Simulation summary

* monoclinic zirconium oxide, defect pair of a N dopant on an O site and a N dopant on an O site, charge +3, spin 1/2, on the O site with 3 Zr at a mean 2.09 Å and the O site with 3 Zr at a mean 2.09 Å, about C1 symmetry, nucleus: Zr with 6 O at 2.04 to 2.26 Å and 1 N at 2.49 Å, 2.49 Å from the atom with the most spin: DD-PBE0 on HSE06 geometries (remark: the isotropic part is numerically unsure by about 3 MHz; the isotropic part lacks core polarization) ⁹¹Zr Fermi contact term A_iso -12.6 MHz
* HZO (HfZrO4) (space group Pc), defect pair of a N dopant on an O site and an Al dopant on a Hf site, polar orthorhombic phase, Hf and Zr in alternate (001) planes, charge -1, spin 1/2, on the O site with 2 Hf and 1 Zr at a mean 2.11 Å, about C1 symmetry, nucleus: Zr with 6 O at 2.01 to 2.34 Å and 1 N at 2.25 Å, 2.25 Å from the atom with the most spin: DD-PBE0 on HSE06 geometries (remark: this charge is never the stable one; the isotropic part is numerically unsure by about 3 MHz; the isotropic part lacks core polarization) ⁹¹Zr Fermi contact term A_iso 8.85 MHz